Simulation summary

According to PBE+D3(BJ), a Nb atom occupying a Hf lattice site (site 3 of 4) in ordered HfS0.5Se0.75Te0.75 (P3m1) (1/12 substitution) (remark: doubtful) has a density of states within about 0.4 eV of the Fermi level of 0.269 states/eV per atom.

According to r²SCAN, a neutral Al vacancy defect (site 1 of 2) in ordered In0.5Ga0.5AlO3 (R3) (40-atom supercell, elemental reference states) has a formation energy of 12.35 eV.

When ZnSnO3 (phase not stated) is measured, the band gap is 3.5 eV (1e+20 carriers per cm³). According to RPBE, a (100) slab of ZnSnO3 (C2/m) (film thickness 18.9 Å) has a calculated band gap of 0.67 eV.

According to HSE06, ordered PbS0.5Te0.5 (P4/mmm) has a calculated band gap of 0.52 eV.